DFT results

Q: What does r2SCAN meta-GGA give for ordered PdIn₀.₅Ga₀.₅ (Fm3̄m)?
A: The formation energy is -0.5 eV per atom.

Q: What does MS-PBEl give for VMoGe₄ (vanadium molybdenum germanide) (C2/m) (remark: doubtful: it includes the strain energy of another functional's geometry)?
A: The formation energy is -0.2 eV per atom.

Q: What does MS0 give for NaCaP (F-43m)?
A: The formation energy is -0.9 eV per atom.

Q: What does GAM give for PbGe2SSeTe (I4mm)?
A: The formation energy is -0.2 eV per atom.